- InYCa2 (P4mm, #99): DFT-r2SCAN ΔHf -0.28 eV/atom
- LiHgCdF6 (P312): DFT-r2SCAN ΔHf -2.03 eV/atom
- HfNbMn (Imma): DFT-r2SCAN ΔHf -0.05 eV/atom
- Pd3Ba2 (Cmce, #64): DFT-r2SCAN ΔHf -0.63 eV/atom